a shorted capacitor of wurtzite ZnO (0001) between Ti-ended TiC(111) electrodes (8 cation planes thick, rock-salt TiC strained to fit the film, single domain, planes counted from the interface that the polarization points away from) was studied in r2SCAN+rVV10 (remark: not checked against measurements; the electrode is strained by up to 5.7%; an interface reacted), where its PDOS of cation plane 7 at the Fermi level equals 0.049 per eV per cation and its PDOS of cation plane 8 at the Fermi level equals 0.082 per eV per cation.

Within r2SCAN+rVV10, a wurtzite AlN(0001) capacitor with short-circuited Al(111) electrodes (8 cation planes thick, fcc Al strained to fit the film, abrupt single-domain model, polarized from bottom to top, with one N vacancy in the outermost layer at the top interface, one per 58 Å², neutral cell, planes counted from the interface that the polarization points away from) (remark: not checked against measurements; an electrode reconstructed) is found to have a PDOS of cation plane 7 at the Fermi level of 0.0063 per eV per cation and a PDOS of cation plane 8 at the Fermi level of 0.042 per eV per cation.

a shorted Hf0.5Zr0.5O2-based FeCAP (Pca21 phase, (001) orientation) with CoSi2(001) electrodes terminated by silicon (8 cation planes thick, ordered alloy, fluorite-type CoSi2 strained to fit the film, abrupt single-domain model, polarization counted from cubic fluorite, with 1/2 O removed and 1/2 N added for each outermost cation at its top interface, polarized away from the top interface, planes counted from the interface that the polarization points away from) was studied in r2SCAN+rVV10 (remark: not checked against measurements; the electrode is strained by up to 5.1%), where its PDOS of cation plane 7 at the Fermi level equals 0.0056 per eV per cation and its PDOS of cation plane 8 at the Fermi level equals 0.17 per eV per cation.

Within r2SCAN+rVV10, a shorted capacitor of wurtzite Ga0.67Sc0.33N (0001) between Ir(111) electrodes (8 cation planes thick, ordered alloy with zigzag chains of the rarer cation, fcc Ir strained to fit the film, abrupt single-domain model, planes counted from the interface that the polarization points away from) (remark: not checked against measurements) is found to have a PDOS of cation plane 7 at the Fermi level of 0.017 per eV per cation and a PDOS of cation plane 8 at the Fermi level of 0.058 per eV per cation.

a polar Pca2_1 ZrO2(001) slab between the Ti faces of two TiN(111) electrodes shorted together (8 cation planes thick, rock-salt TiN strained to fit the film, abrupt single-domain model, polarization counted from cubic fluorite, with 1/2 N added for each outermost cation at its top interface, polarized toward the top interface, planes counted from the interface that the polarization points away from) was studied in r2SCAN+rVV10 (remark: not checked against measurements), where its PDOS of cation plane 7 at the Fermi level equals 0.049 per eV per cation and its PDOS of cation plane 8 at the Fermi level equals 0.18 per eV per cation.

Within r2SCAN+rVV10, the short-circuited HfN(111)/wz-ZnO(0001)/HfN(111) heterostructure with each electrode terminated by its Hf plane (8 cation planes thick, rock-salt HfN strained to fit the film, single domain, planes counted from the interface that the polarization points away from) (remark: not checked against measurements; an interface reacted) is found to have a PDOS of cation plane 7 at the Fermi level of 0.047 per eV per cation and a PDOS of cation plane 8 at the Fermi level of 0.18 per eV per cation.

Within r2SCAN+rVV10, a shorted capacitor of wurtzite AlN (0001) between NiAl(110) electrodes (8 cation planes thick, CsCl-type NiAl strained to fit the film, abrupt single-domain model, polarized from bottom to top, with one N moved from the film's outermost layer into the electrode at the top interface, one per 42 Å², neutral cell, planes counted from the interface that the polarization points away from) (remark: not checked against measurements; the electrode is strained by up to 6.0%) is found to have a PDOS of cation plane 7 at the Fermi level of 0.011 per eV per cation and a PDOS of cation plane 8 at the Fermi level of 0.017 per eV per cation.

a wurtzite Al0.67Sc0.33N(0001) capacitor with short-circuited Pt(111) electrodes (8 cation planes thick, ordered alloy with zigzag chains of the rarer cation, fcc Pt strained to fit the film, abrupt single-domain model, polarized from bottom to top, with one added N atom in the bottom electrode, one per 55 Å², neutral cell, planes counted from the interface that the polarization points away from) was studied in r2SCAN+rVV10 (remark: not checked against measurements), where its PDOS of cation plane 7 at the Fermi level equals 0.010 per eV per cation and its PDOS of cation plane 8 at the Fermi level equals 0.018 per eV per cation.

a ferroelectric Pca2_1 HfO2(001) film sandwiched between Mo(110) electrodes under short-circuit conditions (8 cation planes thick, bcc Mo strained to fit the film, abrupt single-domain model, polarization counted from cubic fluorite, with 1/2 O added and 1/2 H added for each outermost cation at its top interface, polarized away from the top interface, planes counted from the interface that the polarization points away from) was studied in r2SCAN+rVV10 (remark: not checked against measurements), where its PDOS of cation plane 7 at the Fermi level equals 0.0060 per eV per cation and its PDOS of cation plane 8 at the Fermi level equals 0.15 per eV per cation.

Within r2SCAN+rVV10, the short-circuited NiSi2(111)/wz-Ga0.67Sc0.33N(0001)/NiSi2(111) heterostructure with each electrode terminated by its Si plane (8 cation planes thick, ordered alloy with zigzag chains of the rarer cation, fluorite-type NiSi2 strained to fit the film, abrupt single-domain model, planes counted from the interface that the polarization points away from) (remark: not checked against measurements) is found to have a PDOS of cation plane 7 at the Fermi level of 0.0087 per eV per cation and a PDOS of cation plane 8 at the Fermi level of 0.056 per eV per cation.